DFT results

Task: estimate the r2SCAN meta-GGA result for the (0001) surface of Mo9Se11 (P63/m) (ending in Se over 3 Mo, 3 Se and Mo3Se3).
Answer: surface energy 0.60 J/m²

Task: estimate the r2SCAN meta-GGA result for ScGe(0 0 1) (#63) (ScGe-terminated, with ScGe beneath).
Answer: surface energy 1.26 J/m²

Task: estimate the r2SCAN meta-GGA result for Ce$_2$CrN$_3$(0 0 1) (#71) (N-terminated, with Ce beneath).
Answer: surface energy 1.40 J/m²

Task: estimate the r²SCAN+U result for BaMnP$_2$O$_7$(0 0 1) (#14) (O-terminated, with Ba beneath).
Answer: surface energy 0.80 J/m²

Q: What does r2SCAN meta-GGA give for the (03-1) surface of CrV3Se6 (P-1) (ending in CrV3Se6 over CrV3Se6)?
A: The surface energy is 0.66 J/m².

Task: estimate the r2SCAN meta-GGA result for CeNiAs(0001) (#187) (terminated by half a plane of Ce, with NiAs beneath).
Answer: surface energy 1.42 J/m²

Q: What does r2SCAN meta-GGA give for the (112) surface of D022 TaAl3 (I4/mmm) (ending in TaAl3 over TaAl3)?
A: The surface energy is 1.80 J/m².

Task: estimate the r2SCAN meta-GGA result for Zr$_2$Ga(1 0 0) (#140) (Zr-terminated, with Ga beneath).
Answer: surface energy 2.15 J/m²

Q: What does r²SCAN+rVV10 give for MnPSe$_3$(10$\bar{1}$1) (#148) (P-terminated, with Se beneath)?
A: The surface energy is 0.51 J/m².

Q: What does r²SCAN+rVV10 give for BaAl$_2$Te$_4$(1 1 0) (#125) (terminated by half a plane of Ba, with Te beneath)?
A: The surface energy is 0.44 J/m².

Task: estimate the r2SCAN meta-GGA result for the (010) surface of CuCdAlS3 (Cm) (ending in CuCdAlS3 over CuCdAlS3).
Answer: surface energy 0.50 J/m²

Q: What does r2SCAN meta-GGA give for YbCu(2 1 0) (#62) (Cu-terminated, with Yb beneath)?
A: The surface energy is 0.93 J/m².

Task: estimate the r2SCAN meta-GGA result for KPO$_2$NH(0001) (#148) (terminated by H (out of KH), with O, N, P, K (out of KH) and O beneath).
Answer: surface energy 0.31 J/m²

Q: What does r2SCAN meta-GGA give for SrCaO$_2$(21$\bar{3}$4) (#166) (SrCaO$_2$-terminated, with SrCaO$_2$ beneath)?
A: The surface energy is 1.06 J/m².

Task: estimate the r2SCAN meta-GGA result for the (001) surface of Y3Cu2 (Cmmm) (ending in half a plane of Y over YCu2).
Answer: surface energy 1.30 J/m²

Q: What does r2SCAN meta-GGA give for MgNiIr(1 0 1) (#74) (terminated by half a plane of Ni, with Mg beneath)?
A: The surface energy is 1.80 J/m².